Formula; Case; Method; Remark; Atomic p spin population ρ_p (PAW sphere) [electrons]
low quartz (silicon(IV) oxide); K_i–Ga_Si center, charge +1, spin 1/2, about C1 symmetry, nucleus: O with 1 Si at 1.69 Å and 1 Ga at 1.93 Å, with the most spin; HSE06; HSE06, which gave the structure, may spread the hole too far; 0.583